* Mo1 S2 Se6 W3 in P-6m2, As incorporated on the S sublattice (As<sub>S</sub>), substituted fraction x = 1/6: rVV10 (remark: doubtful) total spin moment m<sub>s</sub> of the cell 0.189 Bohr magnetons, maximum atom-resolved spin moment 0.035 Bohr magnetons
* Cd2 Mg1 Se3 (11-20) surface in P-3m1, d<sub>slab</sub> = 7.9 Å: N12-SX (remark: doubtful: it includes the strain energy of another functional's geometry) surface energy 0.46 J m-2
* Ag2 Ge1 Te4 Zn1 in I-42m, Br incorporated on the Te sublattice (Br<sub>Te</sub>), substituted fraction x = 1/16: PBEsol near-Fermi-level density of states (DOS, window half-width ≈ 0.4 eV) 0.305 states/eV per atom
* Cu2 Ge1 La1 Si1 in I4mm, As incorporated on the Si sublattice (As<sub>Si</sub>), substituted fraction x = 1/5: r²SCAN near-Fermi-level density of states (DOS, window half-width ≈ 0.4 eV) 0.237 states/eV per atom
* Co7 Ge6 Ti4 in Im-3m, Ir incorporated on the Ge sublattice (Ir<sub>Ge</sub>), substituted fraction x = 1/12: HSE12s near-Fermi-level density of states (DOS, window half-width ≈ 0.4 eV) 0.294 states/eV per atom
* Br6 Cd1 K4 in R-3c, neutral Br-site vacancy (V<sub>Br</sub>), 44-atom supercell, elemental reference states: r2SCAN+D3(BJ)-ATM (remark: doubtful: it includes the strain energy of another functional's geometry) ΔE<sub>f</sub> 3.65 eV
* Al7 Cu2 Sc3 in C2/m, neutral Sc-site vacancy (V<sub>Sc</sub>) (16-fold site), 36-atom supercell, elemental reference states: r²SCAN ΔE<sub>f</sub> 2.99 eV
* V3 W5 in Im-3m, Zr incorporated on the W sublattice (Zr<sub>W</sub>) (next to 8 W), substituted fraction x = 1/20: PBEsol near-Fermi-level density of states (DOS, window half-width ≈ 0.4 eV) 0.705 states/eV per atom
* Mg2C3 in C2/m, Au substituting for Mg, 1 in 16: LDA (remark: doubtful: it includes the strain energy of another functional's geometry) substitution energy E<sub>sub</sub> 3.28 eV
* α-cristobalite GeO<sub>2</sub>, Sn incorporated on the Ge sublattice (Sn<sub>Ge</sub>), substituted fraction x = 1/8: r²SCAN substitution energy E<sub>sub</sub> 0.97 eV
* Co6 Pd1 (11-20) surface in R-3m, d<sub>slab</sub> = 6.3 Å: PBEsol net spin moment 1.55 μB per atom
* Sb1 Te1 in P-3m1: r2SCAN+D3(BJ) a-axis length 4.301 Å, length of lattice vector c 23.99 Å [expt.: a = 4.26, c = 23.9 Å (BiSe type)]
* Au12 Cu3 Zn1 in P4/mmm, In incorporated on the Au sublattice (In<sub>Au</sub>) (site 3 of 5), 4.17% In doping: optB86b-vdW (remark: doubtful) near-Fermi-level density of states (DOS, window half-width ≈ 0.4 eV) 0.296 states/eV per atom
* PbTi2SnO6 in Amm2: DD-RSH-CAM calculated widest gap in the density of states around E<sub>F</sub> 3.476 eV, calculated highest occupied to lowest unoccupied eigenvalue gap 3.476 eV
* Mg3 N3 W1 (001) surface in Cmcm, d<sub>slab</sub> = 4.4 Å: r²SCAN average nearest-neighbor distance 2.004 Å, film thickness (nucleus to nucleus) 2.500 Å, shortest interatomic contact 1.930 Å
* Ta2TiNb3Pt2 in C2: PBEsol formation enthalpy -0.50 eV/atom
* C3 Hf2 N1 Ta2 in Pmmm: r²SCAN a-axis length 3.219 Å, b 4.482 Å, length of lattice vector c 6.442 Å
* Ag4 Cu1 (100) surface in P4/nmm, d<sub>slab</sub> = 8.6 Å: r²SCAN near-Fermi-level density of states (DOS, window half-width ≈ 0.2 eV) 0.302 states/eV per atom
* Au1 Cu1 Rb2 Te2 (010) surface in C2/m, d<sub>slab</sub> = 8.1 Å: HSE06 VBM depth below vacuum 3.67 eV
* Mn1 Pd8 V2 (001) surface in C2/m, d<sub>slab</sub> = 11.7 Å: r2SCAN+rVV10 (remark: doubtful: it includes the strain energy of another functional's geometry) surface energy 2.26 J m-2
* Au3 Sb2 Sn1 in Fmmm: TM near-Fermi-level density of states (DOS, window half-width ≈ 0.4 eV) 0.425 states/eV per atom
* YbPb3 in Pm-3m, (111) surface, 5.6 Å film: HSE06 work function 3.49 eV
* Ge1 Te4 Ti1 in Cmc2<sub>1</sub>, two-dimensional (2D) nanosheet, 2-layer-thick film: HISS+SOC VBM depth below vacuum 4.91 eV
* TaPt in P4/mmm, (110) surface, 9.9 Å film: r²SCAN work function 4.55 eV
* Cd1 O3 Pb1 in R-3, P incorporated on the O sublattice (P<sub>O</sub>), substituted fraction x = 1/18: r²SCAN a-axis length 5.727 Å, length of lattice vector c 15.38 Å, ⟨d<sub>NN</sub>⟩ (dopant site, 4-fold coordination) 2.629 Å, ΔV/V (per-atom volumes) 4.325 %
* Ba3 O2 Sn2 Sr3 in R-3m: r²SCAN C44 32.15 GPa, Poisson's ratio from the Hill-averaged bulk and shear moduli 0.200, polycrystalline longitudinal elastic wave velocity v<sub>l</sub> 4.114 km s⁻¹, transverse elastic wave velocity in the polycrystal 2.519 km s⁻¹, Debye temperature derived from elastic moduli 266.5 K
* trirutile MgTa<sub>2</sub>O<sub>6</sub>, Ca incorporated on the Ta sublattice (Ca<sub>Ta</sub>), substituted fraction x = 1/8: PBEsol a-axis length 4.767 Å, length of lattice vector c 9.327 Å, ⟨d<sub>NN</sub>⟩ (dopant site, 6-fold coordination) 2.246 Å, ΔV/V (per-atom volumes) 3.244 %
* N1 Sn1 Ti2 in R3m: PET-MAD-S 1.6 (machine-learned potential) C44 87.29 GPa, Poisson's ratio from the Hill-averaged bulk and shear moduli 0.248, polycrystalline longitudinal elastic wave velocity v<sub>l</sub> 6.057 km s⁻¹, transverse elastic wave velocity in the polycrystal 3.505 km s⁻¹, Debye temperature derived from elastic moduli 476.6 K
* Ga2 Mg1 Sr1 Zn1 in I-4m2: r²SCAN a-axis length 4.408 Å, length of lattice vector c 11.26 Å
* Mg1 Pb3 Se2 Te2 in R3m, neutral Pb-on-Te antisite defect (Pb<sub>Te</sub>) (next to 6 Pb), 32-atom supercell, elemental reference states: r²SCAN ΔE<sub>f</sub> 2.51 eV
* O1 Pb2 Ti6 in P-3m1: PBEsol formation enthalpy -0.76 eV/atom
* Ge1 La2 Si1 in P2<sub>1</sub>/m: HSE03 atomic volume 26.3 Å^3/atom